Computed values

Crystal & Space group & Case & Method & Remark & Surface energy γ [J/m^2] \\
\hline
Mg2Ti3O8 & P63mc & (10-13) surface & DFT (r2SCAN) & - & 1.1 \\
Ga$_{2}$GeSe (211) & I$\bar{4}$2d & - & r²SCAN+rVV10 & - & 0.8 \\
ZrTi2Sb & P42/mmc & (212) surface & DFT (r2SCAN) & - & 1.4 \\
Y$_{2}$Al$_{2}$Ge$_{3}$ (10$\bar{1}$) & C2/m & - & DFT (r2SCAN) & - & 0.8 \\
Cu$_{2}$CdSiTe$_{2}$S$_{2}$ (100) & Fmm2 & - & DFT (r2SCAN) & - & 0.5 \\
RhPd2Be3 & P-3m1 & (11-20) surface & DFT (r2SCAN) & - & 2.2 \\
In$_{3}$AsSe$_{3}$ (310) & Cm & - & r²SCAN+rVV10 & - & 0.6 \\
LiGaSn$_{2}$Se$_{6}$ (110) & Cc & - & DFT (r2SCAN) & perhaps lowered by a distortion & 0.2 \\
PbZn2SiN4 & Pmn21 & (110) surface & DFT (r2SCAN) & - & 1.5 \\
CaSc$_{2}$S$_{4}$ (001) & Pnma & - & DFT (r2SCAN) & - & 0.7 \\
monazite-type LaAsO4 & P21/c & (021) surface & DFT (r2SCAN) & - & 0.7 \\
Ba$_{2}$Mg$_{3}$Si$_{4}$ (203) & C2/m & - & DFT (r2SCAN) & - & 0.7 \\
Fe$_{5}$B$_{3}$ (101) & I4/mcm & - & DFT (r2SCAN) & - & 2.8 \\
CuAlSeS (011) & I2$_{1}$2$_{1}$2$_{1}$ & - & DFT (r2SCAN) & - & 0.6 \\
TiMo$_{7}$ (101) & P4/mmm & - & DFT (r2SCAN) & - & 3.2 \\
Ba$_{2}$PdSn$_{6}$ (10$\bar{1}$0) & P$\bar{3}$m1 & - & DFT (r2SCAN) & - & 0.4 \\